First-principles data

With PBEsol+D3, we obtain for In3GaAl4P8 [P3m1] a computed maximum gap around the Fermi energy of 0.813 eV and a computed HOMO-LUMO energy gap ΔE_HL of 0.813 eV.

With r2SCAN+D3(BJ), we obtain for a two-dimensional (2D) nanosheet of HgTeSe2 [C2/m, monoclinic] (5 monolayers) a cleavage energy of 0.5 J/m^2.

Calculations on CrIrAl2 [Fm-3m, cubic] with DFT (r2SCAN) yield a cell length a of 6.036 Å.

With hybrid DFT (HSE06), we obtain for a neutral Y vacancy in YSc2AlC [P4/mmm] (30-atom cell) a DOS within ~0.4 eV of E_F of 0.361 states/eV per atom.

With DFT (r2SCAN), we obtain for P substituting for S in Ca2BiS [R-3m] (1 in 7) (remark: doubtful: the average over energy may be far from the value at the Fermi level itself, and can even change the other way) a DOS within ~0.4 eV of E_F of 0.130 states/eV per atom.

With r2SCAN+SOC, we obtain for a neutral vacancy on the Ir sublattice in RuIrNi2Al4 [R-3m, rhombohedral] (simulation box of 32 atoms) a DOS within ~0.4 eV of E_F of 0.387 states/eV per atom.

With DFT (r2SCAN), we obtain for the (110) surface of Hf2VZn [P4/mmm, tetragonal] (film thickness 16.2 Å) (remark: doubtful) a surface energy σ of 1.3 J/m^2.

With DFT (PBEsol), we obtain for the (10-10) surface of WRh5 [P-62m] (12.2 Å film) a DOS within ~0.2 eV of E_F of 1.305 states/eV per atom.

Calculations on Sc substituting for W in WAs2 [C2/m] (1 in 12) with PET-OMat-S (machine-learned potential) yield a ΔE_sub of -1.9 eV.

With DFT (PBEsol), we obtain for the (101) surface of Au4Cu [I4/mmm, tetragonal] (film thickness 5.7 Å) a work function φ of 5.1 eV.

With DFT (r2SCAN), we obtain for the (110) surface of Sc3CoIn2 [P4/mmm, tetragonal] (film thickness 9.0 Å) a surface energy σ of 1.3 J/m^2.

With DFT (LDA), we obtain for the (10-10) surface of Y6Ga2Al [P-62m, hexagonal] (film thickness 13.5 Å) a DOS within ~0.2 eV of E_F of 1.405 states/eV per atom.

With MACE-MPA-0 (machine-learned potential), we obtain for Ac4Cu3AgO4SeS3 [Cm, monoclinic] a maximum phonon frequency at Γ (simulation cell) of 475.7 cm-1 and a mixing enthalpy with respect to I4mm Ac4Cu4O4SeS3 and I4mm Ac4Ag4O4SeS3 of 7.107 meV/atom.

With SevenNet-0 (machine-learned potential), we obtain for Ga2BiSbO8 [Cmmm, orthorhombic] an atomic volume of 12 Å3/atom.

With r2SCAN+rVV10, we obtain for ZrTi3Ni4Ge4 [P-43m] a direction-averaged hole mass m_h (harmonic mean) of 0.737 m₀ and a mixing enthalpy with respect to F-43m TiNiGe and F-43m ZrNiGe of 17.31 meV/atom.

Calculations on P at the Te position (site 4 of 4) in HgZn7S4Te4 [P3m1, trigonal] (1 out of 12) with hybrid DFT (HSE06) yield a computed maximum gap around the Fermi energy of 0.443 eV and a computed HOMO-LUMO energy gap ΔE_HL of 0.000 eV.

Calculations on Hf2TiPd2Ni2As4 [Pm, monoclinic] with DFT (PBEsol) yield a computed band gap of 0.0 eV.

With DFT (LDA), we obtain for Sr at the Lu position in M-fergusonite LuNbO4 (1 out of 4) (remark: doubtful: the moment doesn't fit the electron count, so bands are partly filled on this k-mesh) a total spin moment per cell of 0.568 μ_B and a maximum spin magnetic moment on a single atom of 0.051 μ_B.

Calculations on the (001) surface of MgRh2Si [Cmcm, orthorhombic] (film thickness 7.0 Å) with PET-OMat-S (machine-learned potential) yield a surface energy σ of 1.7 J/m^2.

With HISS, we obtain for the (100) surface of Sr2Pd4P3 [I-4m2, tetragonal] (film thickness 8.4 Å) a DOS within ~0.2 eV of E_F of 0.361 states/eV per atom.

With r2SCAN+D4, we obtain for AgCdAlTe3 [Cm] an atomic volume of 32 Å3/atom.

With r2SCAN+D3(BJ)-ATM, we obtain for a neutral Zn vacancy (site 6 of 6) in MgZn6S6Se [R3m] (42-atom cell) (remark: doubtful: the moment doesn't fit the electron count, so bands are partly filled on this k-mesh) a computed maximum gap around the Fermi energy of 2.179 eV and a computed HOMO-LUMO energy gap ΔE_HL of 0.000 eV.

Calculations on PuZnGa [Imma, orthorhombic] with DFT (r2SCAN) yield an E_form of -0.5 eV per atom.

With PET-OMat-S (machine-learned potential), we obtain for Hf2ZrMo3N6 [P-62m, hexagonal] an elastic stiffness c44 of 165.7 GPa, a Poisson's ratio from the Hill-averaged bulk and shear moduli of 0.252, a longitudinal wave velocity of the polycrystalline aggregate of 7.147 km/s, a v_t (polycrystal) of 4.116 km/s and a θ_D from the mean sound velocity of 612.0 K.

With PBEsol+U, we obtain for Ca6CoNiMn2O12 [R32] (remark: not the ground state) a maximum spin magnetic moment on a single atom of 2.562 μ_B.

With Stillinger-Weber (force field), we obtain for Cd2Hg3S2Se3 [Cm, monoclinic] a v_t (polycrystal) of 1.922 km/s and a θ_D from the mean sound velocity of 213.9 K.

With DFT (r2SCAN), we obtain for Pb2SnSSe2 [P-3m1] an E_form of -0.6 eV per atom.

With vdW-DF-cx, we obtain for a neutral vacancy on the Ag sublattice (site 3 of 3) in Ag5Cu2 [I4/mmm, tetragonal] (35-site supercell, μ_Ag at the Ag-rich limit) (remark: doubtful: it includes the strain energy of another functional's geometry) a defect formation enthalpy ΔH_f of 1.2 eV.

Calculations on MgIrAgIn [F-43m, cubic] with hybrid DFT (HSE06) yield a DOS within ~0.4 eV of E_F of 0.333 states/eV per atom.

With hybrid DFT (HSE06), we obtain for InGaO3 [P61, hexagonal] a median ħω of optical transitions of 10.46 eV.

With DFT (PBEsol), we obtain for Ga substituting for Li in ferroelectric LiTaO3 [R3c] (1 in 8) a ΔE_sub of 4.3 eV.

Calculations on BaSr2CaO4 [P4/mmm, tetragonal] with rSCAN yield a direction-averaged hole mass m_h (harmonic mean) of 0.848 m₀.